DFT results

Formula & Symmetry & Functional & Average Bader volume of Ba [Å³] & Average Bader volume of Al [Å³] & Average Bader volume of Sb [Å³] \\
\hline
monoclinic Ba$_2$Al$_2$Sb$_3$ & C2/m & r²SCAN+rVV10 & 29.6 & 14.9 & 47.6 \\